DFT results

With constrained RPA (on r2SCAN's bands without spin), we obtain for AgF₂ (Pna2₁, no. 33) (bands: r2scan) an on-site Coulomb repulsion U in the frontier d bands from constrained RPA of 3.1 eV, a frontier d-band interaction-to-bandwidth ratio U/W (cRPA) of 1.98 and a ratio (cost of electron transfer between two ions)/(orbital broadening by hopping) of 1.95.

With constrained RPA (on r2SCAN's bands without spin), we obtain for CoF₃ (Cmmm, no. 65) (bands: r2scan) an on-site Coulomb repulsion U in the frontier d bands from constrained RPA of 5.1 eV, a J_H (cRPA, frontier d bands) of 0.47 eV and a frontier d-band interaction-to-bandwidth ratio U/W (cRPA) of 1.03.